Relaxed structures from a DFT study of interstitial Mo in Bi3SbTe6 (R-3m)

They can include metastable forms and reference structures, such as a clean host or a free molecule. Learned potentials proposed many of the starting structures, and made any amorphous part.

A periodic cell (Bi18MoSb6Te36, net moment 4 μB), relaxed in HSE06:
61
Lattice="-4.3691 -2.5225 -10.4233 8.7383 5.045 -10.4233 0 -15.1351 0" pbc="T T T"
Sb 4.358 -7.585 -18.815
Bi 4.39 -0.048 -18.844
Te 4.362 -10.009 -17.134
Te 2.261 -6.337 -17.147
Te 4.376 -2.535 -17.088
Te 2.242 -13.839 -17.036
Te 0.001 -12.714 -14.19
Te 0.007 -5.081 -14.193
Te 4.359 -5.101 -14.161
Te 2.095 -1.212 -14.19
Te 4.418 2.552 -14.19
Te 2.267 -8.806 -14.143
Te 6.497 -8.781 -14.145
Te 6.616 -1.202 -14.143
Bi -2.209 -11.314 -12.47
Bi 2.244 -11.344 -12.457
Bi 0.007 -7.602 -12.489
Bi -2.153 -3.798 -12.474
Bi 2.205 -3.825 -12.47
Bi 6.526 -3.76 -12.489
Bi 4.404 0.048 -12.458
Sb 4.397 -7.603 -12.407
Bi 6.597 3.809 -12.45
Sb 0.068 0.04 -12.348
Te 4.37 -10.058 -10.463
Te 2.144 1.239 -10.451
Te 6.582 1.247 -10.463
Te -2.172 -13.87 -10.416
Te 0.009 -10.115 -10.424
Te -2.185 -6.3 -10.43
Te 2.189 -6.306 -10.433
Te 6.559 -6.309 -10.43
Te -4.357 -2.515 -10.43
Te 0.01 -2.514 -10.417
Te 4.351 -2.502 -10.425
Bi -0.051 -12.649 -8.385
Bi -2.19 -8.839 -8.4
Bi 2.174 -8.771 -8.438
Bi 6.523 -8.785 -8.421
Sb -0.021 -5.046 -8.391
Bi 4.357 -5.045 -8.399
Bi -2.198 -1.269 -8.397
Bi 2.128 -1.286 -8.386
Bi 6.597 -1.298 -8.437
Sb 4.323 2.496 -8.133
Te -2.263 -11.386 -6.699
Te 4.361 -7.557 -6.664
Te 0.011 -7.486 -6.725
Te -2.117 -3.831 -6.712
Te 2.114 -3.833 -6.699
Te 2.11 -11.291 -6.588
Te 4.382 -0.094 -6.587
Te -0.029 -0.017 -6.64
Mo 4.36 2.518 -5.384
Te -0.029 -10.065 -3.768
Te 2.241 1.291 -3.8
Te 2.13 -6.288 -3.737
Te 0.013 -2.596 -3.723
Bi 0.005 -12.579 -2.051
Sb -0.017 -5.003 -1.984
Te 0.002 -7.564 -0.009
